DFT results

Crystal  System  Functional  Remark  Ground-state QTAIM charge of C [e]  C Bader charge (core-hole state, incl. hole charge) [e]  Bader electrons gained by the adsorbate upon core-hole creation (overestimates the charge transfer)
α-cristobalite SiO2(101) with 4.9 single silanols per nm²  C atom (in C5H13O2Si; bonded to 2 H and 2 C) of the adsorbed product of the step O-H* + Si(nPr)(OMe)3 → O-Si(nPr)(OMe)2* + MeOH, coverage 0.61 per nm²  r²SCAN on r²SCAN+rVV10 geometries  the product may have lower forms  0.08  -1.04  0.06